Calculated properties

We ran harmonic transition-state theory on r²SCAN+rVV10//rev-vdW-DF2 on the reaction CH2NH* → CH2* + NH* on Si-terminated TiSi(210) (axes b < c < a) (remark: the same calculation in rev-vdW-DF2 missed its lab check on barriers) and found that its log10 of the forward rate constant in s⁻¹ (200 °C) is 3.1, its log10 of the forward rate constant in s⁻¹ (300 °C) is 5.0, its log10 of the forward rate constant in s⁻¹ (400 °C) is 6.4, its log10 of the backward rate constant in s⁻¹ (300 °C, per site at unit coverages) is -6.4 and its log10 of the reaction probability per collision from the gas (300 °C) is 0.0.